First-principles data

We ran HSE06 with spin-orbit coupling where it matters, at 300 K on chalcopyrite AgAlS2 in I-42d and found that its density-of-states mass of the holes in HSE06 is 5.80 mₑ.
When MgBe4Se2S3 in Imm2 is calculated with HSE06 with spin-orbit coupling where it matters, at 300 K, the density-of-states mass of the holes in HSE06 is 1.16 mₑ.
When CaMg2Te3 in P63/mmc is calculated with HSE06 with spin-orbit coupling where it matters, at 300 K, the density-of-states mass of the holes in HSE06 is 0.77 mₑ.
We ran HSE06 with spin-orbit coupling where it matters, at 300 K on CdGa2P4H4 in I-4 and found that its density-of-states mass of the holes in HSE06 is 0.88 mₑ.
We ran HSE06 with spin-orbit coupling where it matters, at 300 K on Sr3BiN in Pm-3m and found that its density-of-states mass of the holes in HSE06 is 0.26 mₑ.
We ran HSE06 with spin-orbit coupling where it matters, at 300 K on Mg2ZnBeTe4 in I-4 and found that its density-of-states mass of the holes in HSE06 is 0.94 mₑ.
We ran HSE06 with spin-orbit coupling where it matters, at 300 K on GaAlSb2 in P-4m2 and found that its density-of-states mass of the holes in HSE06 is 0.47 mₑ.
When rock-salt GaN in Fm-3m is calculated with HSE06 with spin-orbit coupling where it matters, at 300 K, the density-of-states mass of the holes in HSE06 is 5.40 mₑ.
When Be2SeS in Pmc21 is calculated with HSE06 with spin-orbit coupling where it matters, at 300 K, the density-of-states mass of the holes in HSE06 is 0.62 mₑ.
When CaSiAs2 in I-42d is calculated with HSE06 with spin-orbit coupling where it matters, at 300 K, the density-of-states mass of the holes in HSE06 is 0.36 mₑ.
We ran HSE06 with spin-orbit coupling where it matters, at 300 K on Rb2CdZnH2Te2 in P21/m (carriers: holes) and found that its density-of-states mass of the holes in HSE06 is 2.80 mₑ.
When GaAlAs2 in Pna21 (carriers: holes) is calculated with HSE06 with spin-orbit coupling where it matters, at 300 K, the density-of-states mass of the holes in HSE06 is 0.44 mₑ.
We ran HSE06 with spin-orbit coupling where it matters, at 300 K on ZnBe3Se4 in Pmn21 (carriers: holes) and found that its density-of-states mass of the holes in HSE06 is 0.59 mₑ.
When Cd4Te3Se in Pmm2 is calculated with HSE06 with spin-orbit coupling where it matters, at 300 K, the density-of-states mass of the holes in HSE06 is 0.48 mₑ.
We ran HSE06 with spin-orbit coupling where it matters, at 300 K on MgZn2Be2Te5 in C2 (carriers: holes) and found that its density-of-states mass of the holes in HSE06 is 0.60 mₑ.
When InAlP2 in Pmc21 is calculated with HSE06 with spin-orbit coupling where it matters, at 300 K, the density-of-states mass of the holes in HSE06 is 0.67 mₑ.
We ran HSE06 with spin-orbit coupling where it matters, at 300 K on ZnBeTe2 in I-42d and found that its density-of-states mass of the holes in HSE06 is 0.69 mₑ.
We ran HSE06 with spin-orbit coupling where it matters, at 300 K on Cu2MgSiTe4 in I-42m (carriers: holes) and found that its density-of-states mass of the holes in HSE06 is 0.59 mₑ.
When AgAl5Te8 in P-42m is calculated with HSE06 with spin-orbit coupling where it matters, at 300 K, the density-of-states mass of the holes in HSE06 is 2.23 mₑ.
We ran HSE06 with spin-orbit coupling where it matters, at 300 K on Mg2Al2GeTe3 in P21 (carriers: holes) and found that its density-of-states mass of the holes in HSE06 is 1.59 mₑ.
When MgCdZn2Be4Te8 in P-4 (carriers: holes) is calculated with HSE06 with spin-orbit coupling where it matters, at 300 K, the density-of-states mass of the holes in HSE06 is 0.79 mₑ.
When Zn2Be2Se3S in Pmn21 is calculated with HSE06 with spin-orbit coupling where it matters, at 300 K, the density-of-states mass of the holes in HSE06 is 0.64 mₑ.